Formula	Space group	System	Method	Remark	Axial ⁹¹Zr hyperfine coupling b (A∥ = a + 2b) [MHz]
monoclinic ZrO2	P21/c	Ag on Zr's site, charge +2, spin 1/2, about C1 symmetry, nucleus: Zr with 7 O at 2.03 to 2.28 Å, 2.17 Å from the atom with the most spin	DD-PBE0 on HSE06 geometries	a lower, rearranged state exists; the isotropic part lacks core polarization	-0.41